Simulation summary

## Ca₂SnSb [Amm2, orthorhombic], +2.4% biaxial strain in the (010) plane, other dimensions held
DFT (LDA) results
N(E) within ~0.2 eV of EF: 0.595 states/eV per atom
mean carrier speed at the Fermi energy: 4.823 10⁵ m/s
mean biaxial stress (tension positive): 2.195 GPa